Computed values

## monoclinic ordered Hf₀.₅Zr₀.₅O₂ in Pc, hafnium–oxygen divacancy, polar orthorhombic phase, Hf and Zr in alternate (001) planes, charge -1, spin 1/2, on the O site with 2 Hf and 1 Zr at a mean 2.11 Å, about C1 symmetry, nucleus: Zr with 7 O at 2.10 to 2.25 Å, 2.1 Å from the atom with the most spin
PBEsol on HSE06 geometries results
remark: this charge is never the stable one; the isotropic part is numerically unsure by about 3 MHz; the isotropic part lacks core polarization
⁹¹Zr isotropic hyperfine coupling constant: 7.79 MHz

## S at the coincidence interface of Mo(110) with β-Si3N4(0001), one solute atom per 1.05 nm², matched at 15:2 surface cells, rotated by 19.5°, Si3N4 strained by 3.6% and 1.5%
GGA-PBEsol results
remark: the same calculation in r2SCAN missed its lab check; an idealized interface, with no sites tried inside the Si3N4; the fracture surfaces are metastable
change in Griffith work of interfacial separation per solute atom (Rice-Wang, negative if embrittling), solute on the molybdenum fracture surface: -1.92 eV

## β-ZrF₄(100) + 1 ZrF₄ unit, reaction Zr(Me2amd)* + F* + H(Me2amd)(g) → Zr(Me2amd)2* + HF(g) (Me2amd = N,N'-dimethylacetamidinate) at the added Zr atom (originally bonded to 6 F), 1.54 nm² surface cell
HSE06-D3(BJ)//r²SCAN+rVV10 results
remark: not checked against measurements
ΔE_uptake of the ligand: 0.08 eV

## antipolar Pbca-ZrO₂ with 6.25% of the host cations replaced by silicon, in-plane lattice fixed to the polar phase's (001) plane at -1% biaxial strain, most stable orientation of this phase, one Zr₃₀Si₂O₆₄ special quasirandom structure
GGA-PBEsol results
remark: not checked against measurements
minimum pseudocubic lattice parameter: 4.988 Å
intermediate pseudocubic lattice parameter: 5.063 Å
maximum pseudocubic lattice parameter: 5.237 Å

## amorphous oxide with a metal composition of In:Ga:Zn = 4:1:1, In atom (bonded to 5 O; 3.59 Å from the defect) at an O vacancy (charge +2; the missing O was bonded to 3 In and 1 Ga; nearest metals Ga at 1.6 Å, In at 2.1 Å, In at 2.5 Å, In at 2.8 Å and In at 3.3 Å)
HSE06 on r²SCAN geometries results
remark: such values missed their lab check, which had only other elements; a learned potential made the glass
¹¹⁵In quadrupolar coupling constant C_Q: 217 MHz

## monoclinic ZrO₂ in P2₁/c, Ge atom occupying a Zr lattice site
HSE results
remark: the host's gap may be too narrow
(0/-2) thermodynamic transition level above the valence band edge: 3.77 eV
(0/-2) thermodynamic transition level below the conduction band edge: 1.50 eV

## gas-phase reaction Co(iPr-fmd)3 → Co(iPr-fmd)2 + iPr-fmd, iPr-fmd: N,N'-diisopropylformamidinato
a collision-limit estimate on ωB97M-V//PBE0-D3(BJ) results
remark: not checked against measurements; the functionals disagree widely
upper bound on log10(k∞/s⁻¹) at 200 °C: 6.5
upper bound on log10(k∞/s⁻¹) at 300 °C: 9.5
upper bound on log10(k∞/s⁻¹) at 400 °C: 11.6

## charge-compensated Ba-doped tetragonal ZrO₂ (P42/nmc) with Ba on 3.12% of cation sites and vacancies on 1.56% of O sites, in-plane lattice fixed to the polar phase's (001) plane at -3% biaxial strain, most stable orientation of this phase, one Zr₃₁BaO₆₃ special quasirandom structure
GGA-PBEsol results
remark: the same calculation in r2SCAN+rVV10 missed its lab check; functionals disagree widely
ε_r^S (static, mean): 50.2
out-of-plane static k value at fixed strain (4-fold axis perpendicular to the film plane): 22.2
smallest principal static relative permittivity, strain-clamped: 22.1
second-largest principal static permittivity at constant strain: 59.1
maximum principal value of the clamped static dielectric tensor (constant strain): 69.2

## amorphous oxide with a metal composition of In:Ga:Zn = 1:2:1, Ga atom (neighbours O at 1.80, 1.90, 1.92, 2.02 and 2.20 Å; H at 2.19 Å; nearest metal In at 2.99 Å; 2.19 Å from the defect) at interstitial H (charge 0; as H on metal; nearest metals Zn at 1.8 Å, Ga at 2.2 Å, In at 3.2 Å, In at 3.3 Å and Ga at 3.3 Å)
r²SCAN results
remark: a learned potential made the glass; the structure isn't a minimum in HSE06; this form is never the stable one in HSE06
s-like net spin within the atom's PAW radius: -0.006 electrons
p-projected spin density integrated over the atomic PAW sphere: -0.003 electrons
n_d↑ − n_d↓ in the atom's PAW sphere: 0.010 electrons

## cubic CaAl₂ in Fd3̄m, V_Al-V_Ca divacancy
GGA-PBEsol results
remark: the same calculation in r2SCAN missed its lab check on diffusion in compounds
activation barrier for hopping: 0.75 eV
sum of defect formation energy and migration barrier, stoichiometric crystal at 300 °C: 3.53 eV

## 4H-SiC (P63mc) with Al on 2.78% of the Si sites (1.3×10²¹ cm⁻³), periodic array of neutral dopants, site beside 4 C (hexagonal), at the undoped r2SCAN lattice, site symmetry 3m, no spin-orbit coupling
TASK on r²SCAN geometries results
remark: not checked against measurements; another form is close in energy, and other methods may prefer it
energy shift of the top of the valence band on doping, with the cores of the host atoms lined up: 0.105 eV
remaining spectral weight at the top of the valence band: 90 %
aluminum character of the valence band edge: 2.2 %
conduction-band shift ΔE_c relative to the undoped crystal, aligned at the host cores: 0.070 eV
CBM spectral weight: 99 %
aluminum character of the conduction band edge: 0.8 %

## antipolar Pbca HfO₂ (010) slab in vacuum (6 cation layers), Miller indices based on a 10.0 × 5.2 × 5.0 Å unit cell, relaxed in-plane lattice constants, areas taken before relaxation, unpassivated
r²SCAN+rVV10 results
remark: not checked against measurements
average Bader charge on the cations of cation plane 1, counting inwards from the surface (mean of the two sides): 2.58 e
average Bader charge on the cations of cation plane 2, counting inwards from the surface (mean of the two sides): 2.66 e
average Bader charge on the cations of cation plane 3, counting inwards from the surface (mean of the two sides): 2.67 e

## decomposition of chemisorbed or physisorbed Al(C₂H₅)F to surface-bound Al(C₂H₅) and F on Al/Ir-terminated IrAl(110)
harmonic transition-state theory on rev-vdW-DF2 results
remark: this method missed its lab check on barriers
log10(k_f/s⁻¹) at 200 °C: 3.7
log10(k_f/s⁻¹) at 300 °C: 5.3
log10(k_f/s⁻¹) at 400 °C: 6.5
log10 of the reverse reaction rate per site in s⁻¹ at unit coverages and 300 °C: 12.1

## elementary step SiH₂I₂* + * → SiH₂I* + I* on tetragonal MoSi₂(112) with Si termination
RPBE//rev-vdW-DF2 results
remark: not checked against measurements
reaction energy E_rxn, non-interacting separate adsorbates: -1.36 eV

## perovskite cell of 8 SrTiO₃ units with 4 of its strontium atoms replaced by calcium, one quasi-random cell, (001) film clamped to the lattice of LaNiO3, space group Pm, pseudocubic axes a ≤ b, single domain at 0 K and fixed strain
GGA-PBEsol results
remark: the same calculation in r2SCAN+rVV10 missed its lab check; the perovskite cell's tilts and polarity may come from its cation order; for one orientation of the dopants; the cell is polar, so this may be a frozen ferroelectric's response; omits the quantum motion that keeps real SrTiO3 non-polar
secant permittivity along the film normal between ±1 MV/cm: 45.6
out-of-plane induced polarization at 1 MV/cm (stiffer sense): 3.54 μC/cm2
capacitive energy density at 1 MV/cm (E ⊥ film plane, stiffer bias direction): 1.73 J/cm³

## bare β-Si3N4(10-10), recoil ejection of N from the surface, T = 0 K, cell area A = 1.32 nm², outward recoil ⊥ surface, outermost N bound to 2 substrate Si atoms
r²SCAN molecular dynamics results
remark: not checked against measurements
outward kinetic energy of the emitted nitrogen atom far from the surface, estimated for a recoil of 10.2 eV: 0.81 eV
outward kinetic energy of the emitted nitrogen atom far from the surface, estimated for a recoil of 11.4 eV: 2.39 eV